Computed values

compound & case & theory & remark & result \\
\hline
surface reaction H$_2$O(ads) + Cl(ads) → HCl(ads) + OH(ads) on Si/Ti-terminated Ti$_5$Si$_3$(0001) & - & rev-vdW-DF2 & not checked against measurements; the program warned about an electronic state & reaction energy relative to isolated adsorbed species, without coadsorbate interactions 0.88 eV \\
the reaction CCHCHC(O)CCHCHC* → CCHCHCCCHCHC* + O* on Pt(111) & - & RPBE//rev-vdW-DF2 & not checked against measurements & reaction energy relative to isolated adsorbed species, without coadsorbate interactions 0.23 eV \\
the reaction SiCl* + H* → HCl* + Si* on Ni/Si-terminated NiSi(010) (axes b < a < c) & - & RPBE//rev-vdW-DF2 & not checked against measurements & reaction energy relative to isolated adsorbed species, without coadsorbate interactions 1.62 eV \\
Si0.5Ge0.5(100)-(2×1), with one Cl on each dimer atom & etch step (*Si)2SiCl2 → the surface without it + SiCl2(g) (SiCl2 leaving; once the site has reacted with 1 HCl), at the Si that starts bonded to Cl at 2.06, Cl at 2.07, Si at 2.36 and Si at 2.38 Å, whose 2.36 Å bond breaks, whose 2.38 Å bond breaks, 1.22 nm² cell & r2SCAN+rVV10 & not checked against measurements; includes the strain of a crowded layer; one random arrangement of the alloy; other bonds change too & ΔE$_r$ with products still adsorbed 2.23 eV \\
the reaction ZrCp2Cl* + AlH3Cl* → ZrHCp2Cl* + AlH2Cl* on Al-terminated D023-ZrAl3(110) & - & rev-vdW-DF2 & this method puts whole depositions too far uphill & reaction energy relative to isolated adsorbed species, without coadsorbate interactions -0.51 eV \\
formation of surface-bound Al(Me-amd) and N(CH$_3$)$_2$ species from adsorbed Al(N(CH$_3$)$_2$)(Me-amd) on the Al/Ru-terminated RuAl(110) facet & Me-amd: N,N'-dimethylacetamidinate & rev-vdW-DF2 & this method puts whole depositions too far uphill & reaction energy relative to isolated adsorbed species, without coadsorbate interactions 0.47 eV \\
reaction Al(Me-amd)I* → Al(Me-amd)* + I* on Al-terminated NiAl(100) & Me-amd: N,N'-dimethylacetamidinate & RPBE//rev-vdW-DF2 & this method puts whole depositions too far uphill & reaction energy relative to isolated adsorbed species, without coadsorbate interactions 0.02 eV \\
CHCHCC* fragmentation step giving C$_2$H$_2$* + C2* on a CoSi$_2$(110) slab with an Co/Si mixed termination & - & rev-vdW-DF2 & not checked against measurements & reaction energy relative to isolated adsorbed species, without coadsorbate interactions 0.22 eV \\
SiO$_2$(101) surface (α-cristobalite) bearing 4.9 OH/nm² as single silanols & reaction O-Sb(OEt)2* → O-Sb(OH)(OEt)* + CH2=CH2 (alkene elimination; following O-H* + Sb(OEt)3 → O-Sb(OEt)2* + EtOH; the grafted Sb is bonded to one O of the surface), in-plane supercell area 1.63 nm² & rev-vdW-DF2//r2SCAN+rVV10 & not checked against measurements & energy of reaction to the separated products 1.20 eV; energy change of reaction to the separated products at the most favorable site identified 0.82 eV; energy of reaction to the adsorbed products (desorption not included) 0.83 eV; desorption energy of the volatile product 0.37 eV \\
the reaction CCHCHCCCHCHC* → CHCHCCCHCHC* + C* on Ir(100) & - & optB88-vdW//rev-vdW-DF2 & not checked against measurements & reaction energy relative to isolated adsorbed species, without coadsorbate interactions -0.36 eV \\
O$_2$_ad → 2 O_ad on Ru(0001) with a preadsorbed Cl layer of 5.9 atoms nm⁻² & slab cell with a surface area of 1.02 nm² & RPBE//rev-vdW-DF2 & not checked against measurements & reaction energy relative to isolated adsorbed species, without coadsorbate interactions -3.21 eV \\
Hf(CH$_3$)* + CH$_3$* formation from Hf(CH$_3$)$_2$* on the (210) plane of HfSi with a terminating Si layer (unit cell edges b < c < a) & - & r2SCAN+rVV10//rev-vdW-DF2 & this method puts whole depositions too far uphill & reaction energy relative to isolated adsorbed species, without coadsorbate interactions 1.15 eV \\
HI* dissociation to H* and I* on the Al-terminated Ni$_2$Al$_3$(10$\bar{1}$1) surface & - & optB88-vdW//rev-vdW-DF2 & not checked against measurements & reaction energy relative to isolated adsorbed species, without coadsorbate interactions -2.29 eV \\
GaN(10-10), with one NH2 on each top Ga and one H on each top N & etch step *NH + HF(g) → F (held as an anion, near the surface but with no covalent bond to it) + *NH-H (HF splitting its H-F bond), 0.99 nm² cell & RPBE//r2SCAN+rVV10 & not checked against measurements; other bonds change too & reaction energy from separated reactants to product -0.73 eV \\
I-terminated Ge(100)-(2×1) (one I per dimer atom) & etch step (*Ge)2(*GeI)GeI + F2(g) → (*Ge)2GeIF + *GeIF (F2 breaking the Ge-Ge dimer bond), A$_{cell}$ = 1.28 nm² & RPBE//r2SCAN+rVV10 & not checked against measurements & reaction energy from separated reactants to product -4.12 eV; E(product) − E(separated reactants) at the best site found -4.08 eV \\
CH$_2$CHCHC* → CHCHCHC* + H* on the Si/Ti-terminated C54-TiSi$_2$(131) surface (lattice parameters a < b < c) & - & optB88-vdW//rev-vdW-DF2 & not checked against measurements & reaction energy relative to isolated adsorbed species, without coadsorbate interactions 0.04 eV \\